Hf3N2 (space group R3m) was studied in r2SCAN meta-GGA (remark: metallic, and in good metals electrons carry most of the heat), where its electronic thermal conductivity by Wiedemann Franz at 300 K equals 9.1 W/(m K), its bulk over shear modulus equals 2.07, its longitudinal sound speed equals 5.09 km/s, its transverse sound speed equals 2.76 km/s, its mean sound speed equals 3.08 km/s, its Debye temperature equals 381 K and its minimum lattice thermal conductivity equals 1.0 W/(m K).